Compound; Symmetry; Theory; Remark; Energy of formation [eV per atom]
silver gold gallium antimonide (Ag3Au3GaSb); No. 160; DFT (LDA); doubtful: it includes the strain energy of another functional's geometry; 0.06
K3Sr; Pm-3m; optB88-vdW; -; 0.10